Computed values

Within vdW-DF-cx, InSnPBr in #160 is found to have a density of electronic states g(E) within roughly 0.2 eV on either side of the Fermi level of 0.459 states/eV per atom and a mean Fermi velocity ⟨v_F⟩ of 4.908 10⁵ m/s.
TiAgCoAl in #99 was studied in LDA, where its density of electronic states g(E) within roughly 0.2 eV on either side of the Fermi level equals 0.913 states/eV per atom, its mean Fermi velocity ⟨v_F⟩ equals 2.595 10⁵ m/s and its maximum atom-resolved spin moment equals 0.000 Bohr magnetons.
In5GaNAs5 in #8 (+1.5% uniaxial strain along [001]) was studied in PBEsol, where its unit-cell edge length a equals 15.21 Å, its cell length b equals 4.120 Å, its c equals 9.884 Å, its density ρ equals 5.752 g cm⁻³, its average nearest-neighbour interatomic distance equals 2.423 Å and its shortest N–X distance (X in the first shell) equals 1.987 Å.
Within PBE, Li2ZnSnS4 in #121 (-0.75% uniaxial strain along [100]) is found to have a volume per atom of 21.6 Å³ per atom.
Rb2CaH2Cl2 in #123 (on the lattice of K2CaH2Cl2) was studied in HSE06@PBE, where its theoretical bandgap energy equals 5.00 eV.
Within RPBE, TiPtS4 in #10 (on the lattice of CrPtS4) (remark: doubtful) is found to have a density of electronic states g(E) within roughly 0.2 eV on either side of the Fermi level of 0.166 states/eV per atom.
WSnS4 in #51 was studied in PBE+D3(BJ), where its ΔH_f equals -0.43 eV/atom.
BaCaTi2O6 in #44 (-1% biaxial strain in the (001) plane) was studied in rigid-ion Morse (force field) (remark: doubtful), where its volume per atom equals 12.0 Å³ per atom.
Experimentally, unstrained NaF (Fm-3m) has a band gap of 11.0 eV. Within revPBE, rock-salt NaF in Fm-3m (+3% shear strain between [001] and [110]) is found to have a theoretical bandgap energy of 6.28 eV.
MgCd2CoO4 in #8 (-4.5% uniaxial strain along [001]) was studied in MACE-MPA-0 (machine-learned potential), where its energy relative to the unstrained structure equals 7.587 meV atom⁻¹ and its applied uniaxial stress (σ > 0 for tension) equals -3.160 GPa.
Within PBE, LiPb2O6I in #225 (+3% biaxial strain in the (111) plane) is found to have an energy relative to the unstrained structure of 9.018 meV atom⁻¹ and an average in-plane stress (σ_xx + σ_yy)/2 (tensile > 0) of 3.515 GPa.
Fe5Pt2Ni4Ag in #25 (+0.75% shear strain between [010] and [001]) was studied in PBEsol, where its density of electronic states g(E) within roughly 0.4 eV on either side of the Fermi level equals 0.862 states/eV per atom, its spin polarization near E_F equals -46.49 %, its maximum atom-resolved spin moment equals 2.798 Bohr magnetons, its energy relative to the unstrained structure equals 0.300 meV atom⁻¹ and its stress in shear equals 1.037 GPa.